Q: What does AM05 give for Ta3Cr5 (P4/mmm)?
A: The mean atomic volume is 13.6 Å³ per atom.